Crystal, Case, Method, Remark, Oxygen-17 quadrupolar coupling C_Q [MHz], Electric field gradient asymmetry parameter
low-density amorphous InGaZnO4 (5.53 g/cm³), "O atom (bonded to 2 In and 2 Zn; 3.70 Å from the defect) at an O vacancy (charge +2; the missing O was bonded to 1 Ga and 2 Zn; nearest metals Zn at 2.3 Å, Ga at 2.3 Å, Ga at 3.0 Å, Zn at 3.2 Å and Ga at 3.8 Å)", r²SCAN, such values missed their lab check; a learned potential made the glass; includes a lasting rearrangement of the glass, -2.74, 0.27